Calculated properties

crystal  symmetry  system  functional  result  measured
Na2EuInSb2  Pmc21  -  r2SCAN+rVV10  density 5.18 g/cm³; energy above competing phases 58 meV/atom; cohesive energy 2.81 eV/atom; states at Fermi level 0.40 per eV per atom  -
tetragonal RaSc₂Os  P4/nmm  -  DFT (r2SCAN)  density 6.23 g/cm³; cohesive energy 4.71 eV/atom  -
Mg2TaN3  C2/m  -  DFT (r2SCAN)  density 7.23 g/cm³; energy above competing phases -205 meV/atom; cohesive energy 5.61 eV/atom  -
orthorhombic Mg₈Ni₁₅PtO₂₄  Cmm2  -  r2SCAN+U  density 6.11 g/cm³; energy above competing phases 67 meV/atom  -
ZrTaGa4  I-4m2  -  DFT (r2SCAN)  density 9.07 g/cm³; cohesive energy 4.55 eV/atom; states at Fermi level 0.384 per eV per atom  -
hexagonal KZn₄Ga  P-6m2  -  r2SCAN+rVV10  density 5.46 g/cm³; cohesive energy 1.76 eV/atom; states at Fermi level 0.364 per eV per atom  -
triclinic Zn₆In₅GaAs₆Te₆  P1  -  r2SCAN+rVV10  density 5.64 g/cm³; energy above competing phases 36 meV/atom; cohesive energy 2.91 eV/atom  -
tetragonal Ba₃YIn₂O₄  P-42m  -  DFT (PBEsol)  density 5.90 g/cm³; energy above competing phases 57 meV/atom; states at Fermi level 0.07 per eV per atom  -
rhombohedral Sr₂SnGeTe₄  R-3m  -  DFT (r2SCAN)  density 5.36 g/cm³; energy above competing phases 97 meV/atom; cohesive energy 3.47 eV/atom  -
tetragonal MgHg₂CdSe₄  I-42m  -  r2SCAN+rVV10  density 6.32 g/cm³; energy above competing phases 28 meV/atom; cohesive energy 2.58 eV/atom  -
tetragonal vanadium pentoxide (V₂O₅)  P4/n  -  r2SCAN+D4  density 3.51 g/cm³; energy above competing phases -67 meV/atom  V2O5 (Pmmn): density = 3.335 g/cm³
SrMnSeO6  P312  -  r2SCAN+U  density 4.67 g/cm³; energy above competing phases 81 meV/atom  -
GdAsO4  P21/c  -  DFT (r2SCAN)  density 6.44 g/cm³; energy above competing phases 35 meV/atom; cohesive energy 5.58 eV/atom  -
tetragonal Ni₂Pd₃Be₃  P4/mmm  -  DFT (r2SCAN)  density 8.85 g/cm³; energy above competing phases 53 meV/atom; cohesive energy 4.53 eV/atom; states at Fermi level 0.43 per eV per atom  -
L21 Ru₂HfSn  -  -  r2SCAN+rVV10  density 12.75 g/cm³; energy above competing phases -163 meV/atom; cohesive energy 6.60 eV/atom  -
tetragonal NdZnPO  P4/nmm  -  DFT (r2SCAN)  density 6.07 g/cm³; energy above competing phases 24 meV/atom  -
Nb3VO10  P-4  -  DFT (r2SCAN)  density 4.29 g/cm³; energy above competing phases 39 meV/atom; cohesive energy 6.51 eV/atom  -
2H-MoS2  P63/mmc  -  rev-vdW-DF2  density 4.95 g/cm³  density = 5.06 g/cm³ (hexagonal, molybdenite, 288 K)
Zr2C  R-3m  no spin  r2SCAN+rVV10  density 6.26 g/cm³; cohesive energy 7.29 eV/atom; states at Fermi level 0.525 per eV per atom  -
niobium indium carbide MAX phase  -  -  DFT (r2SCAN)  density 8.21 g/cm³; energy above competing phases -48 meV/atom; cohesive energy 6.24 eV/atom; states at Fermi level 0.42 per eV per atom  density = 8.3 g/cm³
tetragonal Mn₈Co₁₃Sb₈  I-4m2  -  DFT (r2SCAN)  density 8.79 g/cm³; energy above competing phases 26 meV/atom; cohesive energy 3.86 eV/atom; states at Fermi level 0.38 per eV per atom  -
cubic HfTi₃N₄  Pm-3m  -  DFT (r2SCAN)  density 7.76 g/cm³; energy above competing phases 38 meV/atom; cohesive energy 6.86 eV/atom; states at Fermi level 0.41 per eV per atom  -
Li10Zn8N9  P31m  -  DFT (r2SCAN)  density 4.65 g/cm³; energy above competing phases 16 meV/atom; cohesive energy 3.00 eV/atom; states at Fermi level 0.19 per eV per atom  -
orthorhombic Ti₃Ge₂Si  Pnma  -  DFT (r2SCAN)  density 5.65 g/cm³; energy above competing phases 30 meV/atom; cohesive energy 5.09 eV/atom; states at Fermi level 0.22 per eV per atom  -